crystal; space group; method; reflectance (450 nm) [%]; reflectance (550 nm) [%]; reflectance (633 nm) [%]; reflectance (650 nm) [%]
HfZrAg2Ge4; P4mm; r2SCAN meta-GGA; 54; 59; 61; 60
Sr2IrAu3Ga4; P-4m2; r2SCAN meta-GGA; 54; 62; 68; 69
TaMo₇; Cmmm; r2SCAN meta-GGA; 60; 59; 60; 60
Zr₆AgBi₂; P6̄2m; r2SCAN meta-GGA; 46; 52; 54; 53
PtAu₄; Cmmm; r2SCAN meta-GGA; 52; 57; 61; 62
Hf₂ReRh; Fm3̄m; r2SCAN meta-GGA; 43; 53; 58; 59
Y₂Ga₃; Fdd2; r2SCAN meta-GGA; 48; 55; 56; 56
NdRuSi; P4/nmm; r2SCAN meta-GGA; 47; 48; 40; 40
BaCaPd₁₀; Pmmm; r2SCAN meta-GGA; 56; 58; 62; 62
Nb2VMo2; R-3m; r2SCAN meta-GGA; 61; 62; 63; 63
Ag₅Au₆In; Immm; r2SCAN meta-GGA; 54; 76; 87; 88
Ba₂Mg₃Pd₂; C2/m; r2SCAN meta-GGA; 49; 54; 62; 63
Sc₂CuZn; Fm3̄m; r2SCAN meta-GGA; 41; 39; 43; 43
YAuZn₃; Cmcm; r2SCAN meta-GGA; 49; 60; 76; 77
Ba2AgAu3Zn4; P-4m2; r2SCAN meta-GGA; 63; 61; 67; 68
MoBe22; Fd-3m; r2SCAN meta-GGA; 49; 59; 59; 58
PbSn₂As₂; R3̄m; r2SCAN+rVV10; 75; 75; 73; 72
Pd₇Pt₅; C2/m; r2SCAN meta-GGA; 70; 77; 79; 80
TiPd₆Ag; P4/mmm; r2SCAN meta-GGA; 63; 67; 67; 67
Ba2RhAuGa; P4/nmm; r2SCAN meta-GGA; 37; 48; 57; 57
CaLa2YAs4; P2/m; r2SCAN+rVV10; 26; 26; 27; 28
NdMn12; I-4m2; r2SCAN meta-GGA; 47; 46; 50; 50
LaBeGe2; Cmcm; r2SCAN meta-GGA; 53; 53; 54; 54
LaCu2In; Fm-3m; r2SCAN meta-GGA; 46; 60; 67; 67
CaAuGa₂; Cmcm; r2SCAN meta-GGA; 58; 55; 55; 55
Mg₈Pd₂Pt; C2/m; r2SCAN meta-GGA; 68; 71; 74; 76
Mg₁₄AgAl; P4/mmm; r2SCAN meta-GGA; 90; 90; 90; 90
Y₆GaSe₅; C2/m; r2SCAN meta-GGA; 30; 29; 32; 33
rock-salt dysprosium monoselenide; -; r2SCAN meta-GGA; 23; 65; 80; 82
CaOs4Si2; Cmmm; r2SCAN meta-GGA; 58; 52; 53; 53
SrCuTe₂Se₄; I4̄2m; r2SCAN+rVV10; 33; 37; 41; 43
Ca₃MgZn₈; R3m; r2SCAN meta-GGA; 76; 72; 76; 76